DFT results

Bi2Se [P-3m1, no. 164] was studied in r2SCAN (remark: doubtful), where its density of states within about 0.4 eV of the Fermi level equals 0.540 states/eV per atom.

Within PBE, Ge substituting for As in SrPtAs [P63/mmc, no. 194] (substitution level 1/8) is found to have a density of states within about 0.4 eV of the Fermi level of 0.527 states/eV per atom.

Hf12CoAgBi4 [P-62m, no. 189] was studied in MS2, where its density of states within about 0.4 eV of the Fermi level equals 0.580 states/eV per atom.

Sb substituting for Se in HfSeTe [P3m1, no. 156] (substitution level 1/9) was studied in PBE+D3(BJ), where its density of states within about 0.4 eV of the Fermi level equals 0.267 states/eV per atom.